Simulation summary

Within PBEsol, a neutral vacant silicon site (Va_{Si}) (site 2 of 2) in GeSi3O8 in No. 5 (24-atom cell, from the pure elements) (remark: doubtful: it includes the strain energy of another functional's geometry) is found to have a formation enthalpy of 14.47 eV.

Within PBE+D4, alpha-Ga2O3 (0001) in No. 167 (13.4 Å film) (remark: doubtful: it includes the strain energy of another functional's geometry) is found to have an E_surf of 1.43 J/m2.

Zr3CN2 (001) in No. 139 (6.9 Å film) was studied in PBE, where its computed energy gap equals 0.00 eV.

Tl in P63/mmc was studied in r2SCAN, where its density of states within about 0.2 eV of the Fermi energy equals 0.374 states/eV per atom and its mean carrier speed at the Fermi energy equals 12.86 10⁵ m/s.

fluorite-type AuIn2 (110) (11.5 Å film) was studied in PET-OMAD-S (machine-learned potential), where its E_surf equals 0.70 J/m2.

Within SevenNet-l3i5 (machine-learned potential), AgCuO4 in No. 74 (remark: doubtful: it relaxed to a cell whose proportions differ from the given one's by over 8%; without LO-TO splitting) is found to have an ω_max(Γ) of 574 cm^-1.

Within r2SCAN, silicon on the boron site (Si_{B}) in GaAlBAs3 in No. 20 (1 in 4) (remark: doubtful: it includes the strain energy of another functional's geometry) is found to have a substitutional energy of 0.58 eV.

Within PBEsol, NbPt2 (010) in No. 71 (4.0 Å film) is found to have an electron work function of 5.26 eV.